Computed values

We ran PBE0@PBE on AlBN2 (Pmn21) and found that its computed E_g (direct) is 6.687 eV.
When Ni1 Pd3 Pt4 Si8 (Pm) is calculated with DFT-r2SCAN, the enthalpy of formation is -0.60 eV atom⁻¹.
We ran DFT-PBE on Al1 N2 Y1 (P4/mmm) (3 GPa) and found that its unit-cell edge length a is 3.249 angstrom, its cell parameter along the c axis is 4.564 angstrom, its ρ_calc is 4.960 g/cm³, its nearest-neighbor distance averaged over all atoms is 2.282 angstrom and its average distance from the Al site to its 6 nearest neighbors is 2.292 angstrom.
When HfTa3O8 (Cmmm) is calculated with DFT (LDA), the computed E_gap is 0.00 eV.